DFT results

According to HSE06, triclinic Tl4HgS2 (space group #2) has a formation energy from the elements of -0.3 eV/atom.